DFT results

ωB97M-V/SMD//B3LYP-D4 with no outer waters predicts that Sn(C2H7NO)(OH)(H2O)⁺ (aq) (distorted seesaw, singlet, ligand bound by 1 alcohol OH and 1 amine N, protonated at coordinated alcohol O; ligand, in any protonation state: ethanolamine) has a Wiberg bond order from Sn to the ligand's amine N of 0.44, a Wiberg bond order from Sn to the ligand's alcohol OH of 0.21, a Wiberg bond order from Sn to hydroxide of 0.66 and a Wiberg bond order from Sn to water of 0.22.